Calculated properties

The band of the bend of GeH bonded to B, Ge and two Si (2 modes per cell) at the reacting site after the step BH3(g) → BH2* + H* (at the two atoms of one dimer (bare Ge and bare Ge)) on clean Si(001)-2×1 (2.4 nm² cell) was studied in PBEsol (remark: not checked against measurements; the product may have lower forms), where its IR intensity per cell with the field normal to the surface equals 0.5 km/mol.

gaseous GeF2Br (name: bromodifluorogermyl radical) was studied in binary-encounter-Bethe (BEB) theory on G0W0 levels//ωB97X-D3(BJ) (remark: this method missed its lab check), where its maximum total ionisation cross section by electron impact equals 8.98 Å².

The F_O-Y_Zr complex in ordered Hf₀.₅Zr₀.₅O₂ [Pc, monoclinic] (polar orthorhombic phase, Hf and Zr in alternate (001) planes, charge -1, spin 1/2, on the O site with 1 Hf and 2 Zr at a mean 2.11 Å, about C1 symmetry, nucleus: F with 1 Zr at 2.19 Å, 1 Hf at 2.21 Å and 1 Y at 2.34 Å, part of the defect, 2.19 Å from the atom with the most spin) was studied in HSE06 (remark: this charge is never the stable one), where its spin-up minus spin-down electron count in the atom's Voronoi cell equals 0.019 electrons and its p contribution to the site's PAW-sphere spin magnetisation equals 0.001 electrons.

The band of the O-H stretch of hydrogen-bonded OH bonded to Si (mixed with the O-H stretch of hydrogen-bonded OH bonded to Ge; the lower in wavenumber of 2 such; one mode per cell) at the reacting site before the step Ge-O-H* + HfCl4 → Ge-O-HfCl3* + HCl (earlier: GeCl4 binds at O-H and loses Cl as HCl, then H2O replaces the grafted group's Cl with OH, releasing HCl (three times)) on α-cristobalite SiO2(101) with 4.9 single silanols per nm² (1.6 nm² cell) was studied in r²SCAN+rVV10 (remark: not checked against measurements), where its IR intensity per cell with the field normal to the surface equals 98 km/mol.

The reaction N-H* + AlHMe2 → N-AlMe2* + H2 (first ligand exchange) on (0001)-oriented beta-Si₃N₄ with surface concentrations of 6.0 NH₂/nm2 and 6.0 NH/nm2 (1.50 nm² supercell) was studied in r²SCAN+rVV10 (remark: not checked against measurements), where its adsorption energy E_ads of the reactant (negative = exothermic) equals -1.66 eV, its reaction energy from separated reactants to separated products equals -1.14 eV, its overall reaction energy at the most favourable site found (isolated reactants → isolated products) equals -1.58 eV, its energy of the adsorbed products relative to the separated reactants, prior to desorption equals -1.22 eV and its desorption energy of the gaseous byproduct equals 0.08 eV.

W diffusion along the Σ3 (110) twist grain boundary in bcc Mo was studied in RPBE (remark: the same calculation in r2SCAN missed its lab check), where its E_m of the W–vacancy complex on Mo sites, ∥ [11̄2] equals 1.22 eV and its E_m of the W–vacancy complex on Mo sites, ∥ [11̄1̄] equals 1.06 eV.

An O atom (of a hydroxyl; neighbours Zn at 2.03 Å (which has 4 O), Zn at 2.04 Å (4 O), In at 2.42 Å (6 O); H at 1.001 Å; 1.0 Å from the defect) at interstitial H (charge -1; as a hydroxyl; nearest metals Zn at 2.4 Å, Zn at 2.4 Å, In at 2.6 Å, Zn at 2.7 Å and In at 2.9 Å) in amorphous In-Zn-O with In:Zn = 1:5 was studied in HSE06 ΔSCF on r²SCAN geometries (remark: a learned potential made the glass; it may ionize in a larger cell; metals trap two of the electrons, and in HSE06 such forms are almost never as stable as charge +1; without the cell's charged background, about 0.2 eV higher per unit of positive charge), where its ΔBE(O 1s) relative to the O mean in the defect-free film equals 1.01 eV.

gaseous MgCl(NiPr2) (name: chloro(diisopropylamido)magnesium) was studied in G0W0@ωB97X-D3(BJ)//ωB97X-D3(BJ) (remark: not checked against measurements), where its E_B of occupied level 2 (numbered from the HOMO, degenerate levels grouped) equals 10.4 eV, its E_B of occupied level 3 (numbered from the HOMO, degenerate levels grouped) equals 11.2 eV, its E_B of occupied level 4 (numbered from the HOMO, degenerate levels grouped) equals 11.8 eV, its E_B of occupied level 5 (numbered from the HOMO, degenerate levels grouped) equals 12.2 eV, its E_B of occupied level 6 (numbered from the HOMO, degenerate levels grouped) equals 12.3 eV and its E_B of occupied level 7 (numbered from the HOMO, degenerate levels grouped) equals 12.7 eV.

An O atom (bonded to 4 In; 3.22 Å from the defect) at interstitial H (charge +1; as a hydroxyl; nearest metals Zn at 2.3 Å, In at 2.4 Å, In at 2.4 Å, In at 2.6 Å and In at 3.7 Å) in amorphous In-Zn-O with In:Zn = 5:1 was studied in HSE06 on r²SCAN geometries (remark: such values missed their lab check; a learned potential made the glass), where its ¹⁷O QCC (C_Q) equals 2.19 MHz.

gaseous Fe(CO)2(thf) (name: dicarbonyl(tetrahydrofuran)iron) was studied in ωB97M-V//ωB97X-D3(BJ) (remark: not checked against measurements; spin-contaminated), where its adiabatic ionization energy (AIE) equals 5.44 eV.

Within r2SCAN, Co interstitial in a-Zr₂Al₂O₇ (q = +2, mean over supercells) (remark: a learned potential made the glass) is found to have a Bader charge on the cobalt (Co) atom before migration of 1.32 e, a total spin moment at the initial state (IS) of the hop of 3 Bohr magnetons, a d_NN(Co) in the initial state of migration of 1.96 angstrom and a host strain energy at the start of the migration path of 2.34 eV.

CH₃CH₂OH* dissociation to CH₃CH₂O* and H* on Ru(0001) with 1.9 preadsorbed methylcyclopentadienyl groups per nm² (surface cell area 1.59 nm²) was studied in harmonic transition-state theory on rev-vdW-DF2 (remark: this method missed its lab check on clean surfaces' barriers), where its lg(k_fwd/s⁻¹) at 200 °C equals 9.5, its lg(k_fwd/s⁻¹) at 300 °C equals 10.1, its lg(k_fwd/s⁻¹) at 400 °C equals 10.6 and its log10 of the reverse reaction rate per site in s⁻¹ at unit coverages and 300 °C equals 2.5.

Within optB86b-vdW on r²SCAN geometries, Ta solute in Ru1 Ti1 [Pm3̄m, cubic] (Δμ_i ≤ 0 and vacancy E_f ≥ 0 as the only bounds on the rich limits, no limits from other compounds) (remark: the same calculation in r2SCAN missed its lab check) is found to have an equilibrium activation energy for diffusion by the Ti vacancy mechanism, relative to its most stable site (Ru-rich limit) of 5.06 eV and an activation energy for Ti-vacancy-mediated diffusion at equilibrium under Ti-rich conditions, referenced to the most stable site of 7.09 eV.

Within rev-vdW-DF2, the reaction Al(C2H5)(acac)* → Al(acac)* + C2H5* on Al/Ru-terminated RuAl(110) (acac: acetylacetonate) (remark: this method missed its lab check) is found to have a forward barrier E_a,fwd, referenced to the adsorbed reactant of 0.50 eV.

An H atom (neighbours Zn at 1.65 Å (which has 3 O), Zn at 1.71 Å (3 O); nearest O at 2.91 and 2.96 Å) at an O vacancy holding one H (charge 0; as H on metal; the missing O was bonded to 1 Ga and 2 Zn; nearest metals Zn at 1.7 Å, Ga at 1.9 Å, Zn at 2.3 Å, Zn at 3.2 Å and Zn at 3.4 Å) in amorphous Ga-Zn-O with Ga:Zn = 1:2 was studied in LAK on r²SCAN geometries (remark: not checked against measurements; a learned potential made the glass; it may ionize in a larger cell; this form is never the stable one in HSE06), where its isotropic hyperfine constant A_iso of ¹H equals 163 MHz, its weakest principal hyperfine coupling to the hydrogen-1 nucleus equals 159 MHz, its principal hyperfine parameter A_ii of ¹H (second largest in magnitude) equals 162 MHz and its ¹H hyperfine interaction along the principal axis of strongest coupling equals 169 MHz.

the reaction SiH4* → SiH3* + H* on Ni/Si-terminated NiSi(111) precovered with 0.6 iPr-dad per nm² (1.54 nm² cell, iPr-dad: 1,4-diisopropyl-1,4-diazabutadiene) was studied in optB88-vdW//rev-vdW-DF2 (remark: not checked against measurements), where its reaction energy with each species adsorbed separately equals -1.22 eV.

A Zn atom (bonded to 4 O; 3.66 Å from the defect) at interstitial H (charge -1; as H on metal; nearest metals Zn at 1.6 Å, Ga at 1.7 Å, Ga at 3.5 Å, In at 3.5 Å and In at 3.6 Å) in amorphous mixed oxide of indium, gallium and zinc in the atomic proportions 1:1:2 was studied in r2SCAN (remark: not checked against measurements; a learned potential made the glass; usually not the lowest form at this charge; without the cell's charged background, about 0.2 eV higher per unit of positive charge; with the core hole its sign may differ), where its initial-state ΔBE(Zn 1s) vs. the Zn mean in the defect-free film equals 0.14 eV and its change in the atom's initial-state Zn 1s binding energy on introducing the defect equals 0.08 eV.

Within r²SCAN ΔSCF, N on P's site next to interstitial H in zinc-blende GaP [F-43m] (charge +1, atom: P with 4 Ga at 2.29 to 2.40 Å, 3.4 Å from the defect) (remark: such values missed their lab check, which had only other elements; one k-point can split like atoms by about 0.3 eV) is found to have a ΔE_B(P 2p) relative to the perfect crystal of 0.50 eV, an initial-state component of the phosphorus 2p XPS chemical shift, referenced to the defect-free host of 0.51 eV and a screening contribution to the P 2p binding-energy shift with respect to the pristine crystal of -0.01 eV.

Within HSE06 (partly with r²SCAN force constants) + T-matrix and Boltzmann transport, Co_Al in Al1 N1 (q = +1, S = 5/2, without phonon–carrier scattering, n_def = 1×10²⁰ cm⁻³) (remark: the same calculation in r2SCAN missed its lab check on dopants that give free carriers; the defect's scattering is probably a little low; leaves out scattering by the defect's spin or reorientation) is found to have a mean defect-induced phonon scattering rate at 2 THz of 0.28 ns⁻¹, a mean defect-induced phonon scattering rate at 3 THz of 1.7 ns⁻¹, a mean defect-induced phonon scattering rate at 4 THz of 7.1 ns⁻¹, a mean defect-induced phonon scattering rate at 6 THz of 100 ns⁻¹, a mean defect-induced phonon scattering rate at 8 THz of 78 ns⁻¹ and a mean defect-induced phonon scattering rate at 12 THz of 97 ns⁻¹.

Within ωB97X-D3(BJ), gaseous Ti(OMe)4(SMe2) (name: (dimethyl sulfide)tetramethoxotitanium) is found to have a maximum O–Ti–S valence angle of 178 degrees.

Within DD-r²SCAN, Cd on Ti's site in tetragonal SrTiO3 [I4/mcm] (net spin 1 μB at charge -1 and 0 μB at charge -2) (remark: one charge is never the lowest (negative U); depends on the cell's size; may include a distortion of the host itself) is found to have an offset ΔQ of the potential energy curve minima for charge states -1 and -2 of 4.51 amu^½ Å and a largest atomic displacement between the -1 and -2 charge states of 0.30 angstrom.

the gas-phase dissociation Sn(MeCp)2⁺ (rearranged) → Sn(MeCp)⁺ + MeCp was studied in ωB97M-V//ωB97X-D3(BJ) (remark: not checked against measurements), where its ΔE of dissociation at 0 K equals 0.73 eV.

Within HSE06 on r²SCAN geometries, Cu_Al at the Sb core of the 30° Shockley partial dislocation in Al1 Sb1 [F4̄3m, cubic] (Burgers vector 1/6⟨112⟩, line along ⟨110⟩, glide plane (111), core structure: glide set, with its core atoms paired along the line, one defect per 17.5 Å of line) (remark: the same calculation in r2SCAN missed its lab check in Si; includes the potential of a charged line, which depends on the cell) is found to have a binding energy to the dislocation in charge state -2 (positive = attractive) of 0.62 eV and a binding energy to the dislocation in charge state -1 (positive = attractive) of 0.79 eV.

A Zn atom (bonded to 4 O; 3.19 Å from the defect) at an O vacancy (charge +2; the missing O was bonded to 1 Ga and 3 Zn; nearest metals Zn at 2.3 Å, Zn at 2.5 Å, Zn at 2.6 Å, Ga at 2.8 Å and Zn at 3.2 Å) in amorphous mixed oxide of indium, gallium and zinc in the atomic proportions 1:3:6 was studied in LAK on r²SCAN geometries (remark: such values missed their lab check; a learned potential made the glass; includes a lasting rearrangement of the glass), where its C_Q(⁶⁷Zn) equals 21.1 MHz.